DFT results

CH3CH2OH on CO-precovered Ir(111) (7.8 CO/nm²) (surface cell area 1.03 nm²) was studied in RPBE//rev-vdW-DF2 (remark: the same calculation in rev-vdW-DF2 missed its lab check on clean surfaces; the layer rearranges into a higher form than its reference, and a lower one may exist), where its adsorption energy E_ads (negative = bound) equals 0.66 eV and its E_ads − E_ads(clean surface), positive if weaker equals 0.62 eV. nitrogen adatom on a clean nickel (100) surface (areal density of adsorbates: 1.04 nm⁻²) was studied in vdW-DF2 (remark: the same calculation in r2SCAN+rVV10 missed its lab check), where its adsorption energy (negative if bound) equals -5.50 eV and its adsorption energy using one-half the total energy of free N2 as the zero equals -0.38 eV. Within rev-vdW-DF2, chd adsorbed on Ru(0001) precovered with 1.9 (MeCp) per nm² (1.59 nm² cell, chd: 1,3-cyclohexadiene) (remark: this method missed its lab check on clean surfaces) is found to have an adsorption energy E_ads (negative = bound) of -2.05 eV. HI on PF3-precovered Rh(111) (3.0 PF3/nm²) (surface cell area 1.01 nm²) was studied in RPBE//rev-vdW-DF2 (remark: the same calculation in rev-vdW-DF2 missed its lab check on clean surfaces), where its adsorption energy E_ads (negative = bound) equals -0.05 eV. atomic F adsorbed on Si-terminated MnP-type RhSi(011) (axes b < a < c) precovered with 15.2 Si per nm² (surface cell area 1.58 nm²) was studied in optB88-vdW//rev-vdW-DF2 (remark: the same calculation in rev-vdW-DF2 missed its lab check on clean surfaces), where its adsorption energy E_ads (negative = bound) equals -5.44 eV and its E_ads − E_ads(clean surface), positive if weaker equals 0.05 eV. Within r2SCAN+rVV10, PH3 adsorbed on GaAs(100)-(2×2), ending in As-S pairs (coverage 0.78 per nm², intact) (remark: not checked against measurements; a bond of the surface opens) is found to have an adsorption energy (negative if bound) of -0.45 eV. CO on GaN(10-10) where each outermost Ga holds one NH2 and each outermost N holds one H (molecularly adsorbed at 1.01 per nm²) was studied in HSE06-D3//r2SCAN+rVV10 (remark: not checked against measurements; at best metastable, as a reacted form is lower in r2SCAN+rVV10), where its adsorption energy (negative if bound) equals -0.20 eV. Within rev-vdW-DF2//r2SCAN+rVV10, BCl3 adsorbed on amorphous Si3N4 with 4.3 F and 4.3 NH per nm² (coverage 0.86 per nm², intact) (remark: not checked against measurements; one small patch, and a learned potential made the glass; the surface is metastable, as it has a lower form) is found to have an adsorption energy (negative if bound) of -0.92 eV. SiHCl3 on the (101) surface of α-cristobalite SiO2 carrying 4.9 F atoms per nm² (molecularly adsorbed at 0.61 per nm²) was studied in r2SCAN+rVV10 (remark: not checked against measurements), where its adsorption energy (negative if bound) equals -0.37 eV. Within rev-vdW-DF2//r2SCAN+rVV10, the ClF3 + chlorinated monoclinic HfO2(-111) system with 2.3 terminal and 6.9 bridging Cl per nm² (molecularly adsorbed at 0.76 per nm²) (remark: not checked against measurements; partly dissociated, with a bond stretched by over 18%; at best metastable, as a reacted form is lower in r2SCAN+rVV10) is found to have an adsorption energy (negative if bound) of -0.63 eV. Within optB88-vdW//rev-vdW-DF2, SiI3CH3(ads) on Mo5Si3(110) with Si termination (remark: the same calculation in rev-vdW-DF2 missed its lab check) is found to have an adsorption energy E_ads (negative = bound) of -0.92 eV and a formation energy relative to CH4(g), SiH4(g), HI(g) and H2(g) of -2.93 eV. CH3CH(CH3)OH adsorbed on Mo(110) already carrying 8.0 Cl adatoms per square nanometre (surface cell area 1.12 nm²) was studied in optB88-vdW//rev-vdW-DF2 (remark: the same calculation in rev-vdW-DF2 missed its lab check on clean surfaces; the layer rearranges into a higher form than its reference, and a lower one may exist), where its adsorption energy E_ads (negative = bound) equals -0.62 eV and its E_ads − E_ads(clean surface), positive if weaker equals 0.46 eV. HI adsorbed on Al/Cu-terminated η2-CuAl(001) (axes b < c < a) was studied in optB88-vdW//rev-vdW-DF2 (remark: the same calculation in rev-vdW-DF2 missed its lab check; some starts fell apart, so it may be short-lived), where its adsorption energy E_ads (negative = bound) equals -0.42 eV. Rh(CH2CHCH2)(CO)2 adsorbed on the H-precovered (7.9 nm⁻²), Al/Rh-terminated RhAl(110) surface (surface cell area 1.01 nm²) was studied in r2SCAN+rVV10//rev-vdW-DF2 (remark: the same calculation in rev-vdW-DF2 missed its lab check on clean surfaces), where its adsorption energy E_ads (negative = bound) equals -2.58 eV and its E_ads − E_ads(clean surface), positive if weaker equals 0.75 eV. hexafluorobutadiene adsorbed on Ge(100)-(2×1), with one Cl on each dimer atom (coverage 0.78 per nm², intact) was studied in HSE06-D3//r2SCAN+rVV10 (remark: not checked against measurements), where its adsorption energy (negative if bound) equals -0.27 eV. CH2CHCCH adsorbed on Al-terminated Ni2Al3(10-11) was studied in rev-vdW-DF2 (remark: this method missed its lab check), where its adsorption energy E_ads (negative = bound) equals -3.63 eV and its ΔE_f [CH4(g)/H2(g) reference] equals 3.27 eV. Within HSE06-D3//r2SCAN+rVV10, the SiH2Cl2 adsorbate on a (111) diamond face whose top carbon atoms each carry one hydrogen atom (molecularly adsorbed at 1.14 per nm²) (remark: not checked against measurements) is found to have an adsorption energy (negative if bound) of -0.35 eV. Co(iPr-dad)2 adsorbed on Si-terminated CoSi2(111) precovered with 0.7 iPr-dad per nm² (1.49 nm² cell, iPr-dad: 1,4-diisopropyl-1,4-diazabutadiene) was studied in r2SCAN+rVV10//rev-vdW-DF2 (remark: the same calculation in rev-vdW-DF2 missed its lab check on clean surfaces), where its adsorption energy E_ads (negative = bound) equals -1.42 eV and its E_ads − E_ads(clean surface), positive if weaker equals 0.03 eV. OH/AlN(10-10) with Al–F capping on every top Al and N–H capping on every top N (molecularly adsorbed at 1.08 per nm²) was studied in r2SCAN+rVV10 (remark: not checked against measurements; a bond of the surface opens), where its adsorption energy (negative if bound) equals -0.87 eV. AlF3/D0_23-ZrAl3(110) (Al-terminated) was studied in optB88-vdW//rev-vdW-DF2 (remark: the same calculation in rev-vdW-DF2 missed its lab check), where its adsorption energy E_ads (negative = bound) equals -2.31 eV and its E_form (ref. Al(s), HF(g), H2(g)) equals -6.37 eV. Within HSE06-D3//r2SCAN+rVV10, Mo(CO)6 adsorbed on the hydroxylated bixbyite In2O3 (111) surface (3.4 bridging OH nm⁻²) (molecularly adsorbed at 0.56 per nm²) (remark: not checked against measurements) is found to have an adsorption energy (negative if bound) of -1.08 eV. HCl adsorbate on the Si-terminated (011) surface of PtSi (axis setting b < a < c) precovered with 6.3 Cl atoms per nm² (surface cell area 1.58 nm²) was studied in r2SCAN+rVV10//rev-vdW-DF2 (remark: the same calculation in rev-vdW-DF2 missed its lab check on clean surfaces), where its adsorption energy E_ads (negative = bound) equals -0.17 eV and its E_ads − E_ads(clean surface), positive if weaker equals 0.10 eV. Within rev-vdW-DF2//r2SCAN+rVV10, hexafluorobutadiene adsorbed on Si0.5Ge0.5(100), with OH on each dimer's Si and H on its Ge, on alternate sides of the row (molecularly adsorbed at 0.82 per nm²) (remark: not checked against measurements; one random arrangement of the alloy; at best metastable, as a reacted form is lower in r2SCAN+rVV10) is found to have an adsorption energy (negative if bound) of -0.39 eV. Within optB88-vdW//rev-vdW-DF2, Ti(CH3)2Cp2 adsorbed on Si-terminated C54-TiSi2(111) precovered with 3.9 N(CH3)2 per nm² (1.82 nm² cell) (remark: the same calculation in rev-vdW-DF2 missed its lab check on clean surfaces; the search may have missed a lower arrangement of the layer) is found to have an adsorption energy E_ads (negative = bound) of -0.77 eV and an E_ads − E_ads(clean surface), positive if weaker of 0.04 eV.